Calculated properties

When ZrTeSe (P-3m1, no. 164) is calculated with rev-vdW-DF2, the computed band gap is 0.00 eV.
When Pd4Ag5 (C2/m) is calculated with r2SCAN, the lattice constant a is 8.918 Å, the lattice constant b is 4.038 Å, the lattice constant c is 8.488 Å, the density is 11.00 g/cm³, the mean distance to the nearest neighbour is 2.816 Å and the β of the conventional cell is 107.7 °.
We ran LDA on NbTa2Fe3 (P4/mmm, no. 123) and found that its orbital moment of the most magnetic element is 0.032 μB, its Poisson's ratio (Hill average) is 0.383, its longitudinal speed of sound in a polycrystal is 5.141 km/s, its transverse speed of sound in a polycrystal is 2.239 km/s and its elastic Debye temperature is 316.2 K.
We ran r²SCAN-L on Zr3Pt2NiGe3 (P3m1, no. 156) (lattice parameters set to Ti3Pt2NiGe3 values) and found that its mean electron mass is 1.16 m_e.
We ran HSE06 on Au5Zn4Al (P4/mmm, no. 123) and found that its computed band gap is 0.00 eV.
When Mg4Pt2GaSn (P-6m2, no. 187) (uniaxial [1-100] strain of +0.5%) is calculated with HSE06, the computed band gap is 0.00 eV.
When YTi2N3 (I4/mmm, no. 139) is calculated with PBEsol+DMFT, the largest lasting moment of a d shell in the paramagnet is 0.128 μB, the largest instantaneous moment of a d shell is 1.418 μB and the mass enhancement of the quasiparticles is 1.215.
We ran LDA on ReCl6 (P-31m, no. 162) ((0001)-plane biaxial strain: +2%) and found that its net moment is 0.00 μB/atom.
We ran r2SCAN on B4PAsSb2 (Amm2, no. 38) (P = 1 GPa) and found that its bulk modulus is 129 GPa.
When hexagonal Sb2Te (P-3m1) (-1.5% uniaxial strain along [11-20]) is calculated with rVV10, the density of states within about 0.2 eV of the Fermi level is 0.069 states/eV per atom, the energy relative to the unstrained cell is 1.218 meV/atom and the uniaxial stress, positive in tension is -0.704 GPa.
We ran PBEsol on BaNiGe2 (Cmcm, no. 63) and found that its elastic Debye temperature is 282.0 K.
We ran HSE06+D3(BJ) on NbS2 (R-3m, no. 166) and found that its density of states within about 0.2 eV of the Fermi level is 0.463 states/eV per atom and its mean Fermi velocity is 5.550 10⁵ m/s.